{"formula": "La3TiBi2O9", "sg": "No. 65", "xc": "MACE-MPA-0 (machine-learned potential)", "remark": "without LO-TO splitting", "top zone-centre optical mode [cm-1]": 630}
{"formula": "SnGe2Se3", "sg": "No. 139", "xc": "SevenNet-0 (machine-learned potential)", "remark": "without LO-TO splitting", "top zone-centre optical mode [cm-1]": 125}